1. AlAg4La5 in P4/mmm, #123: HSE06 calculated electronic band gap 0.00 eV
2. rutile magnesium fluoride: HSE06@PBE calculated electronic band gap 9.46 eV [measured: band gap = 12.2 eV]
3. Ni2SiO4 in Fd-3m, +3% biaxial strain in the (001) plane, other dimensions held: r2SCAN+rVV10 calculated electronic band gap 2.21 eV
4. In3MnSr in Pm-3m, #221, -1% [001] uniaxial strain: PBEsol calculated electronic band gap 0.00 eV
5. uranium arsenide (UAs) in Fm-3m, #225: HSE06 calculated electronic band gap 0.00 eV [measured: band gap = 0 eV (a metal, no gap)]
6. In2Al2BaO7 in P6_3/m, #176, pressurized to 4.5 GPa: HSE06 calculated electronic band gap 4.92 eV
7. PdTcO4 in P2_1/c, #14, (001) in-plane biaxial strain of +1.5%: LDA calculated electronic band gap 0.00 eV
8. Ta2AlScO8 in P2, #3: r2SCAN calculated electronic band gap 4.08 eV